Computed values

## Nb6FeRu5 intermetallic [C2/m, No. 12]
DFT-r2SCAN results
ΔE_f: -0.21 eV atom⁻¹

## RbNdP4O12 [C2/c, No. 15]
DFT-r2SCAN results
principal component of the electric field gradient at the rubidium site: -2.66 ×10²¹ V/m²
Rb quadrupolar asymmetry parameter η_Q: 0.75
modulus of the rubidium nuclear quadrupole coupling e²Qq/h: 8.60 MHz
position of the highest-frequency peak in the rubidium NQR spectrum: 4.69 MHz

## HfZr3C2Sb2 [P3m1, No. 156]
DFT-r2SCAN results
imaginary dielectric function ε_2 (interband only) at 3 eV: 12
imaginary dielectric function ε_2 (interband only) at 5 eV: 12

## bismuth gallium hafnium oxide (BiGaHfO5) [C2/c, No. 15]
DFT-HSE06 results
computed E_g (direct): 3.15 eV
computed SOC-corrected band gap: 2.71 eV
computed lowest direct energy gap with spin–orbit effects: 2.76 eV

## titanium niobium carbide (Ti4NbC4) [I4/m, No. 87]
DFT-r2SCAN results
elastic constant C11: 455 GPa
elastic constant C12: 89.9 GPa
elastic constant C13: 111 GPa
elastic constant C33: 464 GPa
elastic constant C44: 139 GPa
elastic constant C66: 168 GPa

## lanthanum zinc oxide (La2ZnO4) [Pnma, No. 62]
DFT-r2SCAN results
O 2p orbital occupancy per atom: 4.9
DOS-weighted average of E − E_VBM over occupied O 2p states: -1.50 eV

## SrCuAu4Ga2 intermetallic [R-3m, No. 166]
DFT-r2SCAN results
shear modulus: 21.1 GPa
Young's modulus E: 58.2 GPa
Poisson coefficient: 0.38
ρ_calc: 11.4 g/cm³
bulk modulus: 77.3 GPa
universal elastic anisotropy (A_U): 1.5

## potassium erbium thulium oxide (K3Er2TmO6) [C2/m, No. 12]
DFT-HSE06 results
remark: 4f levels left out
computed energy gap: 5.66 eV

## calcium hafnium fluoride (CaHfF6) [Cmme, No. 67]
DFT-r2SCAN results
computed lowest direct energy gap with spin–orbit effects: 7.90 eV

## C8H12MnN2O4S [Pmc2_1, No. 26]
r2SCAN+rVV10 results
N 2p orbital occupancy per atom: 4.0
DOS-weighted average of E − E_VBM over occupied N 2p states: -6.14 eV
H 1s orbital occupancy per atom: 0.6
DOS-weighted average of E − E_VBM over occupied H 1s states: -6.52 eV
Mn 3d orbital occupancy per atom: 5.2
DOS-weighted average of E − E_VBM over occupied Mn 3d states: -1.76 eV

## WFe2Ni9 intermetallic [P4/mmm, No. 123]
DFT-r2SCAN results
magnitude of m_s(Fe) with SOC: 3.25 Bohr magnetons

## LaRh2SbP [P4/nmm, No. 129]
DFT-r2SCAN results
imaginary dielectric function ε_2 (interband only) at 3 eV: 12
imaginary dielectric function ε_2 (interband only) at 5 eV: 7.7

## rubidium plutonium ruthenium oxide (Rb2Pu3RuO12) [P2, No. 3]
DFT-r2SCAN results
computed E_g (direct): 0.49 eV
computed SOC-corrected band gap: 0.33 eV

## Co3Pt intermetallic [P4/mmm, No. 123]
DFT-r2SCAN results
DOS at E_F with SOC: 0.76 per eV per atom
cohesive energy per atom with spin-orbit coupling (SOC): 4.78 eV atom⁻¹

## tantalum manganese boride (TaMnB2) [Pnma, No. 62]
DFT-r2SCAN results
DOS at E_F with SOC: 0.35 per eV per atom
cohesive energy per atom with spin-orbit coupling (SOC): 6.36 eV atom⁻¹

## sodium americium chloride (Na3AmCl6) [R3, No. 146]
r2SCAN+rVV10 results
electron effective mass for density of states calculations: 19 mₑ
effective conduction band density of states (300 K): 2.1e+21 cm^-3
energy offset of the next same-spin conduction band: 3.71 eV
spin splitting between the conduction band edges: 2.56 eV
hole effective mass: 46 mₑ
m*_DOS,h: 14 mₑ